AM05 run on Fe6PtPdNi2 (P4mm), (110) surface, 3.7 Å film finished: electron work function = 4.4 eV
HISS run on (101)-oriented Sc₅PtNi₄ surface (#123), 9.3 Å thick finished: average DOS within approximately ±0.2 eV of the Fermi level = 0.498 states/eV per atom